Calculated properties

- Cu(BF₄)F [P2₁/c]: r2SCAN+U+rVV10 magnetic moment 0.00 μB/atom
- LuBe2(BO3)2(OH) [C2]: r2SCAN+rVV10 magnetic moment 0.00 μB/atom
- Si₁₅As₁₁ [P2/m]: r2SCAN meta-GGA magnetic moment 0.00 μB/atom
- YTc4Si2 [Cmmm]: r2SCAN+rVV10 magnetic moment 0.00 μB/atom
- Lu7SbSe7 [F-43m]: r2SCAN meta-GGA magnetic moment 0.00 μB/atom
- ZnPtO₃ [R3̄]: r2SCAN meta-GGA magnetic moment 0.00 μB/atom
- Fe₃CoSi₄ [P3₁]: r2SCAN meta-GGA magnetic moment 0.39 μB/atom
- Na₃CrF₆ (sodium hexafluorochromate(III)) [R3̄]: HSE06 hybrid DFT (remark: the magnetic order is undecided) magnetic moment 0.30 μB/atom
- M-niobia [I4/mmm]: r2SCAN meta-GGA magnetic moment 0.00 μB/atom
- HgZn₂ [Fd3̄m]: r2SCAN+rVV10 magnetic moment 0.00 μB/atom
- ThNi₂P₂ [I4/mmm]: r2SCAN meta-GGA magnetic moment 0.00 μB/atom
- RhIrSb₂S₂ [P2₁]: r2SCAN meta-GGA magnetic moment 0.00 μB/atom